monoclinic MgZn7SSe7 (space group Cm, no. 8), Cu-for-Zn substitution (site 5 of 5), 7.14% Cu | rMS-RPBEl (remark: doubtful: the moment doesn't fit the electron count, so bands are partly filled on this k-mesh) | net spin moment of the cell 0.727 μB | largest spin moment on one atom 0.263 μB
triclinic Cs2ZnP2Se6 (space group P-1, no. 2), I-for-Se substitution (site 1 of 6), 1 in 24 | DFT-r2SCAN | net spin moment of the cell 1.002 μB | largest spin moment on one atom 0.202 μB
orthorhombic NiB4O7 (space group Cmcm, no. 63), Ge-for-B substitution (site 2 of 2), 12.5% Ge | WC | net spin moment of the cell 3 μB | largest spin moment on one atom 1.348 μB
rhombohedral Sc4Al3N7 (space group R3m, no. 160), C-for-N substitution (site 2 of 7), 14.3% C | DFT (LDA) (remark: doubtful) | net spin moment of the cell 0.077 μB | largest spin moment on one atom 0.058 μB
monoclinic La2WO6 (space group P2_1/c, no. 14), neutral H interstitial defect, 36-atom cell | r²SCAN+D3(BJ) | net spin moment of the cell 1 μB | largest spin moment on one atom 0.411 μB
trigonal MnFeSi (space group P3m1, no. 156), neutral Si-on-Fe antisite (next to 2 Mn and 6 Si), 36-atom cell | DFT-PBEsol (remark: not the ground state) | net spin moment of the cell 14 μB | largest spin moment on one atom 2.230 μB
triclinic AgSe2O5 (space group P-1, no. 2), neutral Cu interstitial defect, 32-atom cell | PBEsol+D3(BJ) (remark: doubtful: a label or description may not fit the structure that was computed) | net spin moment of the cell 0.992 μB | largest spin moment on one atom 0.435 μB
trigonal GaAl3P2As2 (space group P3m1, no. 156), neutral Al vacancy defect (next to 1 As and 3 P), 32-atom cell | DFT-HSE06 (remark: doubtful) | net spin moment of the cell 0.500 μB | largest spin moment on one atom 0.051 μB